At the TPSS level, AgGeSb in No. 198 (remark: doubtful: it includes the strain energy of another functional's geometry) shows a ΔHf of 0.2 eV atom⁻¹. According to DFT (PBEsol), Zn3PbTe4 in No. 215 has a ΔHf of -0.2 eV atom⁻¹. According to hybrid DFT (HSE06), LaAu4Zn in F-43m (remark: doubtful: it includes the strain energy of another functional's geometry) has a ΔHf of -0.4 eV atom⁻¹. According to DFT (LDA), Rb3AuI2 in Immm has a ΔHf of -1.2 eV atom⁻¹. According to PET-OMAD-S (machine-learned potential), TaWTiC3 in No. 146 has a ΔHf of -0.2 eV atom⁻¹. At the rMS-RPBEl level, Sn2GeC9 in P3m1 shows a ΔHf of 0.9 eV atom⁻¹. According to DFT (r2SCAN), CsRbLi2Se2 in P4mm has a ΔHf of -1.4 eV atom⁻¹. At the DFT (PBEsol) level, InGa3O6 in Cm shows a ΔHf of -1.8 eV atom⁻¹. At the r²SCAN+D3(BJ) level, BiSb3P4S4 in No. 1 shows a ΔHf of -0.1 eV atom⁻¹. According to r²SCAN+SOC, Zr2Nb2SnGe in No. 63 has a ΔHf of -0.6 eV atom⁻¹. At the DFT (PBEsol) level, ordered MnAs2.5P1.5 in No. 1 shows a ΔHf of -0.2 eV atom⁻¹. At the optPBE-vdW level, Ge3Sb2Se2Te4 in No. 160 shows a ΔHf of -0.1 eV atom⁻¹. According to PET-OMAD-S+D3(BJ) (machine-learned potential), Sr3S2Te in No. 164 has a ΔHf of -2.1 eV atom⁻¹. At the MACE-MPA-0+D3(BJ) (machine-learned potential) level, Mg2Cd5Se7 in R3m shows a ΔHf of -0.8 eV atom⁻¹. At the MACE-MPA-0+D3(BJ) (machine-learned potential) level, TlInH2S2 in No. 2 (remark: doubtful: it relaxed to a cell whose proportions differ from the given one's by over 8%) shows a ΔHf of -0.3 eV atom⁻¹. At the SG4 level, AgSbSe in No. 12 shows a ΔHf of 0.0 eV atom⁻¹. According to r²SCAN+D3(BJ)-ATM, BaYAgS2Te in Cmcm (remark: doubtful: it includes the strain energy of another functional's geometry) has a ΔHf of -1.8 eV atom⁻¹. At the PET-OMat-S (machine-learned potential) level, MgZrNi4 in No. 216 shows a ΔHf of -0.4 eV atom⁻¹. At the DFT (LDA) level, Sc2TiAlO in No. 123 (remark: doubtful: it includes the strain energy of another functional's geometry) shows a ΔHf of -1.6 eV atom⁻¹. According to DFT (LDA), NaSr2AcTe4 in P2/m has a ΔHf of -1.5 eV atom⁻¹. According to RPA@r²SCAN, LiNbOsSi in No. 216 has a ΔHf of -0.5 eV atom⁻¹. At the RPA@r²SCAN level, Al2CF2 in No. 164 shows a ΔHf of -1.9 eV atom⁻¹. According to PBEsol+D3, Ca2ZnGa in No. 225 has a ΔHf of -0.4 eV atom⁻¹. At the DFT (LDA) level, Sn3Hg2PbS6 in P-31m shows a ΔHf of -0.4 eV atom⁻¹. According to hybrid DFT (HSE06), Al5AgSe8 in No. 216 has a ΔHf of -0.9 eV atom⁻¹. According to DFT (LDA), HfSnO4 in No. 65 (remark: doubtful: it includes the strain energy of another functional's geometry) has a ΔHf of -2.9 eV atom⁻¹. According to BLYP, Cd4SnTe5 in R-3m (remark: doubtful: it includes the strain energy of another functional's geometry) has a ΔHf of -0.2 eV atom⁻¹. At the hybrid DFT (HSE06) level, PbHg2ZnTe4 in P3m1 shows a ΔHf of -0.3 eV atom⁻¹. At the r²SCAN+rVV10 level, KNaAg2Te2 in No. 164 (remark: doubtful: it includes the strain energy of another functional's geometry) shows a ΔHf of -0.7 eV atom⁻¹. According to BEEF-vdW, ZrTiBSe in No. 187 has a ΔHf of -1.0 eV atom⁻¹. According to PET-OMAD-S (machine-learned potential), PbCdSnS3 in No. 156 has a ΔHf of -0.5 eV atom⁻¹. According to DFT (r2SCAN), stannite CuZn2InS4 in No. 121 has a ΔHf of -0.8 eV atom⁻¹.